Calculated properties

ordered Hf0.5Zr0.5O2 in Pc, V_{Hf}-Si_{Hf} associate, atomically ordered alloy by HSE (remark: Si_Hf–v_Hf(-4) may not be converged; v_Hf can rearrange into a lower defect) → association energy (isolated defects minus complex) for (Si_{Hf}-V_{Hf})⁴⁻ formed from Si_{Hf}⁰ + V_{Hf}⁴⁻ 1.31 eV
zinc-blende cadmium telluride in F-43m, Ga_{Cd}-Ga_{Cd} associate by r²SCAN → association energy (isolated defects minus complex) for (Ga_{Cd}-Ga_{Cd})²⁺ formed from Ga_{Cd}⁺ + Ga_{Cd}⁺ -0.33 eV
wurtzite gallium(III) nitride, Sn_{Ga}-P_{N} associate by r²SCAN → association energy (isolated defects minus complex) for (P_{N}-Sn_{Ga})⁺ formed from P_{N}⁰ + Sn_{Ga}⁺ -0.14 eV
4H-silicon carbide in P6_3mc, Be_{Si}-B_{C} associate by HSE (remark: B_C–Be_Si can rearrange into a lower defect) → association energy (isolated defects minus complex) for (B_{C}-Be_{Si})⁻ formed from B_{C}⁰ + Be_{Si}⁻ 1.71 eV, association energy (isolated defects minus complex) for (B_{C}-Be_{Si})²⁻ formed from B_{C}⁻ + Be_{Si}⁻ 0.23 eV, association energy (isolated defects minus complex) for (B_{C}-Be_{Si})³⁻ formed from B_{C}⁻ + Be_{Si}²⁻ -1.65 eV
zinc-blende ZnTe, V_{Te}-P_{Te} associate by r²SCAN (remark: the host may rearrange around P_Te–v_Te(-1); P_Te–v_Te can rearrange into a lower defect; v_Te can rearrange into a lower defect) → association energy (isolated defects minus complex) for (P_{Te}-V_{Te})⁻ formed from P_{Te}⁻ + V_{Te}⁰ 0.22 eV
quartz (silicon dioxide) in P3_221, Na_{i}-S_{O} associate by r²SCAN → association energy (isolated defects minus complex) for (S_{O}-Na_{i})⁰ formed from S_{O}⁰ + Na_{i}⁰ 0.46 eV
cubic indium(III) oxide, Zr_{In}-F_{O} associate by PBE0 → association energy (isolated defects minus complex) for (F_{O}-Zr_{In})²⁺ formed from F_{O}⁺ + Zr_{In}⁺ -0.47 eV
zircon-type hafnium orthosilicate, H_{i}-Si_{Hf} associate by HSE → association energy (isolated defects minus complex) for (Si_{Hf}-H_{i})²⁺ formed from Si_{Hf}⁺ + H_{i}⁺ 0.82 eV, association energy (isolated defects minus complex) for (Si_{Hf}-H_{i})⁺ formed from Si_{Hf}⁰ + H_{i}⁺ 1.10 eV, association energy (isolated defects minus complex) for (Si_{Hf}-H_{i})⁻ formed from Si_{Hf}⁰ + H_{i}⁻ 2.65 eV
monoclinic zirconium dioxide in P2_1/c, Si_{Zr}-C_{O} associate by HSE → association energy (isolated defects minus complex) for Fermi energy at mid-gap 2.99 eV, association energy (isolated defects minus complex) for neutral defects 1.82 eV
sinoite (disilicon dinitride oxide), V_{N}-C_{N} associate by PBE0 (remark: C_N–v_N can rearrange into a lower defect; v_N can rearrange into a lower defect) → association energy (isolated defects minus complex) for (C_{N}-V_{N})²⁺ formed from C_{N}⁺ + V_{N}⁺ 0.58 eV, association energy (isolated defects minus complex) for (C_{N}-V_{N})²⁻ formed from C_{N}⁻ + V_{N}⁻ -0.40 eV
alpha-aluminum oxide, H_{i}-Zn_{Al} associate by PBE0 → association energy (isolated defects minus complex) for (Zn_{Al}-H_{i})²⁺ formed from Zn_{Al}⁺ + H_{i}⁺ 0.28 eV, association energy (isolated defects minus complex) for (Zn_{Al}-H_{i})⁺ formed from Zn_{Al}⁰ + H_{i}⁺ 0.44 eV, association energy (isolated defects minus complex) for (Zn_{Al}-H_{i})⁰ formed from Zn_{Al}⁻ + H_{i}⁺ 0.89 eV, association energy (isolated defects minus complex) for (Zn_{Al}-H_{i})²⁻ formed from Zn_{Al}⁻ + H_{i}⁻ -0.20 eV
beta-gallium(III) oxide in C2/m, Li_{i}-C_{O} associate by r²SCAN (remark: the host may rearrange around C_O–Li_i(+3); the host may rearrange around C_O(+2)) → association energy (isolated defects minus complex) for (C_{O}-Li_{i})³⁺ formed from C_{O}²⁺ + Li_{i}⁺ -0.49 eV